Simulation summary

aqueous oxidation of the Si-Si bond of SiH2(OH)-SiH2BH3⁻ (a cluster model of boron-doped silicon) by HO2⁻, microsolvated by 3 additional H2O, c(etchant) = 1 mol/L, oxidation in multiple steps; r2SCAN-D4/SMD//B3LYP-D4 (remark: this method missed its lab check; continuum solvation is poor at so high a charge); Gibbs energy barrier at 25 °C (largest rise from the reactants or any minimum reached first): 32.3 kJ/mol; log10 of the Eyring rate per bond in s⁻¹ (25 °C, 1 mol/L of etchant): 7.1
bare monoclinic HfO2(-111), surface Hf atom (bonded to 6 O, and to N of the adsorbate; 1.1 Å below the adsorbate-free surface's top heavy atom) beside intact adsorbed NH3, coverage 0.76 per nm²; PBEsol ΔSCF on r2SCAN+rVV10 geometries (remark: its lab check passed, but had no case like this; its calibration, in a metal, may not carry over; less sure for a transition metal in a compound); core-level Hf 4f7/2 binding energy (from the vacuum level of the adsorbate-free surface, calibrated to one measured line): 21.47 eV
gas-phase formation of MoH(O)Cl3 and AlH2Cl from MoOCl4 and AlH3 via ligand exchange; ωB97M-V//ωB97X-D3(BJ) (ωB97X-V for some structures) (remark: not checked against measurements); transition-state enthalpy at 298 K (relative to the separated reactants, singlet path, step 2 of 2): -94.1 kJ/mol
a-In–Ga–Zn–O with cation ratio In:Ga:Zn = 2:1:1, O atom (neighbours Ga at 1.82 Å (which has 4 O), In at 2.08 Å (5 O), In at 2.23 Å (6 O); 3.39 Å from the defect) at an O vacancy (charge 0; the missing O was bonded to 3 In and 1 Zn; nearest metals Zn at 1.7 Å, In at 1.8 Å, In at 2.2 Å, In at 2.6 Å and Zn at 3.5 Å); DFT (r2SCAN) (remark: such values missed their lab check; a learned potential made the glass); quadrupole coupling C_Q of ¹⁷O: 4.06 MHz; field-gradient asymmetry η: 0.63
the gas-phase dissociative ionization e⁻ + BMe2(OSiMe3) → BMe(OSiMe3)⁺ + CH3 + 2 e⁻; B2GP-PLYP-D3(BJ)//ωB97X-D3(BJ) (remark: not checked against measurements); thermochemical threshold energy at 0 K: 9.23 eV
CH3CH2CH3 adsorbed on the ScSi (010) face terminated by scandium and silicon (c axis shortest, b axis longest); rev-vdW-DF2 (remark: this method missed its lab check; the program warned about an electronic state); adsorption energy (negative if bound): -0.51 eV; formation energy (against CH4(g) and H2(g)): 0.82 eV
CF2/Ir(111); rev-vdW-DF2; net Bader charge on the adsorbate: -0.32 e; work function change on adsorption (one adsorbate per 1.03 nm²): 0.17 eV; highest harmonic wavenumber of the adsorbate: 999 cm-1
AlN(0001) surface with hydrogen adatoms, reaction SiH4(g) + H* → SiH3* + H2(g) (exchange with a surface group; the molecule's H atom bonds to the surface group's H atom, and the rest of the molecule stays on the surface) at a surface Al atom, H on 3 of every 4 surface atoms, 1.00 nm² slab cell; r2SCAN+rVV10 (remark: not checked against measurements); activation barrier (from the adsorbed state): 1.11 eV; transition-state energy (relative to the separated reactants): 0.20 eV; reverse barrier (from the adsorbed products): 1.01 eV
gaseous Co(OH), name: hydroxocobalt; r2SCAN-D4//ωB97X-D3(BJ) (remark: not checked against measurements); adiabatic ionization energy: 8.06 eV; vertical electron affinity: 1.17 eV; adiabatic electron affinity: 1.20 eV; anion vertical detachment energy: 1.31 eV
rupture of the Si–N linkage of the Si(NH2)2-NH moiety in a ring-shaped silicon nitride model cluster, Si(NH2)2NH(SiH2NH), by H3PO4 in water, 3 additional explicit H₂O, etchant at 1 mol L⁻¹, associative reaction path; r2SCAN-D4/SMD//B3LYP-D4 (remark: this method missed its lab check; in ωB97M-V/SMD it lies below a neighboring minimum, so is no barrier from that side); Gibbs energy of the second transition state relative to the separated reactants (2 H transfers, 25 °C): -54.9 kJ/mol
silyl-transfer reaction ScBr3 + Si2H6 → Sc(SiH3)Br2 + SiH3Br in the gas phase; PBE0-D3(BJ)//ωB97X-D3(BJ) (remark: not checked against measurements); reaction enthalpy at 298 K: 137.4 kJ/mol
an extra Cu atom in amorphous Na2Si2O5, charge +1, mean over cells; DFT (r2SCAN) (remark: not checked against measurements; a learned potential made the glass; a saddle is unconfirmed; a lower path may be missing); barrier to migrate 10 Å from its lowest site: 1.87 eV
pristine rhodium (111) substrate, O atom (bonded to N) of intact adsorbed N2O, adsorbate coverage of 1.01 per nm²; r2SCAN+rVV10 (remark: at best metastable, as a reacted form is lower); bond length O-N: 1.20 Å; height above the adsorbate-free surface's top heavy atom: 3.0 Å
2H-tungsten disulphide, Ga_{W} center; hybrid DFT (HSE06); distance from the Ga atom to its nearest neighbour, S (charge 0): 2.43 Å; displacement of the Ga atom from the lattice site (charge 0): 0.05 Å; distance from the Ga atom to its nearest neighbour, S (charge -1): 2.41 Å; displacement of the Ga atom from the lattice site (charge -1): 0.03 Å; distance from the Ga atom to its nearest neighbour, S (charge -2): 2.40 Å; displacement of the Ga atom from the lattice site (charge -2): 0.04 Å
the sixth intermediate in the aqueous cleavage of the Si-N bond of Si(NHSiH3)2F-NHSiH3 (a cluster model of silicon nitride) by water (helped by H3PO4), 3 further explicit waters, etchant at 1 mol/L, associative path; at this point: adduct; B3LYP-D4/C-PCM; Si-N distance (bond to the leaving group): 1.951 Å; Si-O distance (new bond): 1.673 Å; angle between the new bond and the bond to the leaving group: 86 degrees
vanadium trialuminide (VAl3) (I4/mmm, No. 139), (211)-oriented surface, outer planes as cut: Al/Al/Al/V at depths of 0.0/0.4/0.8/1.2 Å, axes: 3.8 × 3.8 × 8.3 Å; optB88-vdW//rev-vdW-DF2 (remark: not checked against measurements); work function: 4.38 eV
carbon dangling bond with three silicon back bonds near the interface between SiO2 and the polar surfaces of 4H-SiC, 0.8 Å into the 4H-SiC from interface 2, the C face, (000-1), of 4H-SiC against SiO2, total charge 0, reaction: C-H + H2O → C-OH + H2; r2SCAN+rVV10 (remark: one path at one site in one model; not checked against measurements); reverse barrier: 3.65 eV
silicon oxycarbide (amorphous, 9 at% C, 0 at% H, model formula Si42C10O64), one Ar atom, diffusion bottleneck of a single cell, in an Si9O9 ring, centered 2.46 Å from the closest atom of the guest-free glass, closest contact d(Ar–O) = 2.61 Å; r2SCAN+rVV10 (remark: the glass is a bond-switching model); length of the hop over the barrier: 5.3 Å; largest net move of an atom of the glass in the hop over the barrier: 0.0 Å; barrier of that single hop from its shallower side (at coarser settings): 0.64 eV; barrier of that single hop from its deeper side (at coarser settings): 0.76 eV
the reaction CO* → C* + O* on Si-terminated C54-TiSi2(111); optB88-vdW//rev-vdW-DF2 (remark: not checked against measurements; the surface itself rearranges); reaction energy (each species adsorbed separately): -1.07 eV
α-Al2O3 (R-3c), interstitial O, charge -2, atom: O with 4 Al at 1.86 to 1.94 Å and 3 O at 2.15 to 2.28 Å, part of the defect; DFT (r2SCAN); Bader charge of O (ground state): -1.66 e; change in the Bader charge of O (from the perfect crystal): 0.01 e
Al atom dissolved interstitially in amorphous TaN, geometry-optimized from the largest cavities, site average; DFT (r2SCAN) (remark: a learned potential made the glass); Bader charge of Al (at rest): 2.10 e; Bader volume of Al (at rest): 5.7 Å³; magnetic moment of Al (at rest): 0.0 μB; distance from Al to its nearest atom (at rest): 1.89 Å
clean (0001) surface of ruthenium, tricarbonyl(trimethylenemethane)ruthenium adsorbed, 1.01 nm² supercell; r2SCAN+rVV10 (remark: the adsorbed molecule has a nearly broken bond); change in the cell's dipole moment on adsorption (positive if its positive end points outward): 0.15 e Å; change in work function on adsorption: -0.31 eV; zero-point correction to the adsorption energy: -0.21 eV; harmonic entropy of adsorption (250 °C, 1 bar): -209 J/(mol K)
OH-terminated α-cristobalite SiO2(101) with 4.9 single Si-OH groups per nm², band of the O-H stretch of hydrogen-bonded OH bonded to Si (the higher in wavenumber of 2 such; one mode per cell) at the reacting site after the step O-H* + Mo(NtBu)2(NMe2)2 → O-Mo(NtBu)2(NMe2)* + HNMe2, cell area 1.6 nm²; r2SCAN+rVV10 (remark: such values missed their lab check in r2SCAN+rVV10; the product may have lower forms; rough for a hydrogen-bonded group); anharmonic wavenumber (Morse estimate): 3399 cm-1
bilayer SnS2 (antiparallel, AbC AcB stacking), strain: +2% biaxial, stacking order: bottom → top, anions: uppercase; DFT (LDA) (remark: not checked against measurements); valence band maximum relative to the vacuum above: -6.802 eV; conduction band minimum relative to the vacuum above: -5.587 eV
underdense amorphous InGaZnO4 of density 5.24 g/cm³, O atom (bonded to 2 Ga and 1 Zn; 2.97 Å from the defect) at an O vacancy holding one H (charge +1; as H on metal; the missing O was bonded to 2 In and 2 Zn; nearest metals In at 2.0 Å, Zn at 2.2 Å, In at 2.2 Å, Zn at 2.3 Å and Ga at 3.4 Å); LAK on r2SCAN geometries (remark: such values missed their lab check; a learned potential made the glass); quadrupole coupling C_Q of ¹⁷O: 3.92 MHz
amorphous Ga2O3 (a-Ga2O3), O atom (bonded to 3 Ga; 3.85 Å from the defect) at an O vacancy (charge 0; the missing O was bonded to 3 Ga; nearest metals Ga at 1.7 Å, Ga at 1.9 Å, Ga at 3.1 Å, Ga at 3.2 Å and Ga at 3.7 Å); HSE06 on r2SCAN geometries (remark: such values missed their lab check; a learned potential made the glass; includes a lasting rearrangement of the glass); quadrupole coupling C_Q of ¹⁷O: 6.15 MHz
H2O2-mediated Ga–O bond scission in the Ga2O3 model cluster GaF2(H2O)-OGa(OH)2(H2O) in water without cleavage of the etchant's O–O bond, microsolvated by 3 extra waters, 1 mol/L etchant, metal binds the entering ligand first; PBE0-D3(BJ)/SMD//B3LYP-D4 (remark: this method missed its lab check; the metal has fewer neighbors than in many solids, so may react far more easily than its film; the metal may hold too few waters; ωB97M-V's barriers on metals are below measured ones; forms with a further bridge, which can be much lower, were left out); Gibbs energy barrier at 25 °C (largest rise from the reactants or any minimum reached first): 50.0 kJ/mol; log10 of the Eyring rate per bond in s⁻¹ (25 °C, 1 mol/L of etchant): 4.0
aluminum (110) surface, bare before adsorption, with 17.8 × 10¹⁴ F atoms/cm² adsorbed, 0.90 nm² surface cell; r2SCAN+rVV10 (remark: a rebuilt layer, which a real surface needn't reach); mean Bader charge before the modification (surface Al bonded to 2 F of the added atoms): -0.07 e; mean length of the intact back bonds to Al before the modification (surface Al bonded to 2 F of the added atoms): 2.794 Å; mean length of the intact back bonds to Al after the modification (surface Al bonded to 2 F of the added atoms): 2.826 Å
(Al, Ce)-codoped Pbcn HfO2 with 6.25% Al and 3.12% Ce on the cation sublattice and 1.56% compensating vacancies on the O sublattice, 0 GPa, Hf29Al2CeO63 quasirandom supercell, single configuration; HSE06 on r2SCAN+rVV10 geometries (remark: not checked against measurements); energy relative to the polar Pca21 phase: -3.0 meV per formula unit
monoclinic zirconium dioxide (P21/c, No. 14), Mg_{Zr}-V_{O} associate, minimum-energy configuration at every charge state; hybrid DFT (HSE06) (remark: not checked against measurements); change in formation energy at a hydrostatic volume change of -1.5% (charge 0): -32 meV; change in formation energy at a hydrostatic volume change of +1.5% (charge 0): 37 meV; change in formation energy at -2% biaxial strain in the (001) plane (charge 0): -131 meV; change in formation energy at +2% biaxial strain in the (001) plane (charge 0): 47 meV; change in formation energy at -1% strain under uniaxial stress along [100] (charge 0): 14 meV; change in formation energy at +1% strain under uniaxial stress along [100] (charge 0): -13 meV
O vacancy with an extra NH near the interface between amorphous InGaZnO4 and its amorphous SiO2 overlayer (structural model 2), 1.7 Å deep in a-SiO2, measured from interface 1; HISS (remark: one site in one model; includes a wider rearrangement of the stack; not checked against measurements); binding energy (positive if bound) relative to a free NH radical (charge +2 before and after): 3.56 eV
Mo(CO)(NO) adsorbed on Mo(321); r2SCAN+rVV10//rev-vdW-DF2 (remark: the same calculation in rev-vdW-DF2 missed its lab check; some starts fell apart, so it may be short-lived); formation energy (against Mo(s), CH4(g), H2O(g), NH3(g) and H2(g)): 1.25 eV